Formula & Case & Theory & Remark & Result \\
\hline
a-HfO$_{2}$ with an OH site density of 6.7 sites/nm² & reaction [C6H6N]* + Hf(OiPr)4 → OiPr* + [C6H6N]Hf(OiPr)3 (Hf(OiPr)4 = tetraisopropoxohafnium) at a full inhibitor layer of aniline (bound by aniline + OH* → C6H6N* + H2O; 4.2 per nm²), less one molecule per cell,, 1.19 nm² surface unit cell & r2SCAN+rVV10 & not checked against measurements; in the adsorbed product the ligand only bridges to the surface; one patch of a glass that a learned potential made & final-state energy with products adsorbed, relative to reactants at infinite separation -0.88 eV \\
a-Al$_{2}$O$_{3}$ with an OH site density of 7.2 sites/nm² & reaction O-[C3H9Si]* + ZnEt2 → O-ZnEt* + [C3H9Si]Et (ZnEt2 = diethylzinc) at a full inhibitor layer of (dimethylamino)trimethylsilane (bound by SiMe3(NMe2) + H* → SiC3H9* + C2H7N; 2.7 per nm²), 1.11 nm² surface unit cell & r2SCAN+rVV10 & one patch of a glass that a learned potential made; the slab has a lower form & Bader charge of the reacting O atom at the transition state -1.58 e; Bader charge of the reacting Si atom at the transition state 2.95 e; Bader charge of the reacting Zn atom at the transition state 1.02 e; Bader charge of the reacting C atom at the transition state -0.56 e \\
clean ruthenium (0001) surface & reaction RuO4 → RuO3* + O* at a full inhibitor layer of octylphosphonic acid (bound by OctPO3H2 → PC8H18O3* + ½ H2; 5.7 per nm²), less one molecule per cell,, 1.57 nm² surface unit cell & optB88-vdW//r2SCAN+rVV10 & not checked against measurements; other bonds change too; the reference layer relaxed to a lower form & final-state energy with products adsorbed, relative to reactants at infinite separation -2.58 eV \\
bare TiN(100) slab & bis(ethylcyclopentadienyl)ruthenium adsorbed on a full inhibitor layer of octylphosphonic acid (bound by OctPO3H2 → PC8H18O3* + ½ H2; 5.0 per nm²), 1.78 nm² surface unit cell & transition-state theory on optB88-vdW//r2SCAN+rVV10 & not checked against measurements; its electronic state is in doubt; with estimated vibrations & log10 of the molecular desorption rate constant in s⁻¹ at 150 °C 11.3; log10 of the molecular desorption rate constant in s⁻¹ at 250 °C 12.6 \\
clean tungsten (110) surface & NH3 adsorbed on a full inhibitor layer of butanethiol (bound by BuSH → C4H9S* + ½ H2; 6.1 per nm²), 1.48 nm² surface unit cell & rev-vdW-DF2//r2SCAN+rVV10 & r2SCAN+rVV10 missed its lab check on layers' densities and losses; includes a rearrangement of the surface & energy of molecular adsorption, with negative values meaning bound -0.09 eV \\
F/NH-terminated amorphous Si$_{3}$N$_{4}$ (4.3 F nm⁻², 4.3 NH nm⁻²) & reaction F* + Hf(MeCp)2Me(OMe) → OMe* + Hf(MeCp)2MeF (Hf(MeCp)2Me(OMe) = methoxo(methyl)bis(methylcyclopentadienyl)hafnium), in-plane cell area 1.16 nm², pressure of the gas 10 Pa & transition-state theory on r2SCAN+rVV10 & this method missed its lab check on sticking probabilities; a higher saddle may lie on the way; its edge-sharing tetrahedra may be unusually reactive; one patch of a glass that a learned potential made; the slab has a lower form & log10 of the net rate per site in s⁻¹ at 150 °C, ignoring competing reactions -6.9; log10 of the net rate per site in s⁻¹ at 250 °C, ignoring competing reactions -6.5; log10 of the net rate per site in s⁻¹ at 350 °C, ignoring competing reactions -6.2; log10 of the net rate per site in s⁻¹ at 450 °C, ignoring competing reactions -6.0 \\
bare Mo(110) & reaction InCp → C5H4In* + H* (by C-H scission; InCp = (cyclopentadienyl)indium) at a full inhibitor layer of (dimethylamino)trimethylsilane (bound by SiMe3(NMe2) → SiC5H14N* + ½ H2; 2.0 per nm²), 1.54 nm² cell, gas at 10 Pa & transition-state theory on r2SCAN+rVV10 & not checked against measurements; a higher saddle may lie on the way; from a constrained structure, not a true saddle; the inhibitors move aside, over an unknown barrier; the top may be a constrained point on the way into the layer; with estimated vibrations & log10 of the net rate per site in s⁻¹ at 150 °C, ignoring competing reactions -1.0; log10 of the net rate per site in s⁻¹ at 250 °C, ignoring competing reactions -0.9; log10 of the net rate per site in s⁻¹ at 350 °C, ignoring competing reactions -0.7 \\
hydroxylated rutile SnO2(110), with 4.7 terminal OH and 4.7 bridging OH per nm² & reaction O-H* + RuCp2 → O-Ru(C5H5)* + CpH (RuCp2 = bis(cyclopentadienyl)ruthenium), 1.29 nm² cell, gas at 10 Pa & transition-state theory on r2SCAN+rVV10 & this method missed its lab check on sticking probabilities; other bonds change too; sensitive to the slab's thickness & log k$_{b}$ (base 10, backward reaction, s⁻¹) at 250 °C 8.8; log10 of the fraction of impinging molecules that react at 250 °C -16.9 \\